compound	symmetry	case	method	remark	result
bixbyite In2O3	Ia-3	N on O's site next to a vacancy of In, charge +1, spin 1/2, on the In site with 6 O at a mean 2.19 Å, about C1 symmetry	DD-PBE0 on HSE06 geometries	this charge is never the stable one	total spin population on the In atoms 0.03 electrons; total spin population on the N atoms 0.71 electrons; total spin population on the O atoms 0.27 electrons
rutile SnO2	P42/mnm	In on Sn's site next to In on Sn's site, charge -1, spin 1/2, about Cs symmetry	PBEsol on HSE06 geometries	-	total spin population on the In atoms -0.01 electrons; total spin population on the O atoms 1.03 electrons; total spin population on the Sn atoms -0.02 electrons